tetragonal Bi4Pd4La in I4/m | r2SCAN+rVV10 | absorptive part of the interband relative permittivity at 3 eV: 14 | absorptive part of the interband relative permittivity at 5 eV: 7.8
hexagonal RhMoP2 in P6_3/mmc | r2SCAN | absorptive part of the interband relative permittivity at 3 eV: 17 | absorptive part of the interband relative permittivity at 5 eV: 11
YPtIn4 in Cmcm | r2SCAN | absorptive part of the interband relative permittivity at 0.5 eV: 65 | absorptive part of the interband relative permittivity at 0.75 eV: 47 | absorptive part of the interband relative permittivity at 1 eV: 36 | absorptive part of the interband relative permittivity at 1.25 eV: 34 | absorptive part of the interband relative permittivity at 1.5 eV: 36 | absorptive part of the interband relative permittivity at 2 eV: 28
orthorhombic ZnMg5 in Amm2 | r2SCAN | absorptive part of the interband relative permittivity at 0.5 eV: 102 | absorptive part of the interband relative permittivity at 0.75 eV: 114 | absorptive part of the interband relative permittivity at 1 eV: 111 | absorptive part of the interband relative permittivity at 1.25 eV: 60 | absorptive part of the interband relative permittivity at 1.5 eV: 34 | absorptive part of the interband relative permittivity at 2 eV: 11